Calculated properties

formula; symmetry; system; functional; remark; result
NbBe4(100) surface; I4/mmm, tetragonal; -; r2SCAN; -; surface energy 3.09 J/m2
CrSb7As24Te48; Cm; -; r2SCAN+rVV10; the magnetic order is undecided; "largest atomic moment 3.12 μB; magnetisation 0.01 T; lead of parallel spins over the best other order 0.0 meV per magnetic atom"
Al2SeO6; P42/mnm; -; an optimally tuned hybrid (PBE-based, with a spin-orbit correction); -; calculated excess of the least direct gap over the band gap, by the optimally tuned hybrid 0.00 eV
Hg3ZnS4; P-43m, cubic; K(i) defect; the study of a defect (r2SCAN+rVV10, against HSE06's band edges); -; "defect's formation energy in mid-gap, under the growth that favours it 1.09 eV; interstitial's formation energy in mid-gap, from its element -1.09 eV"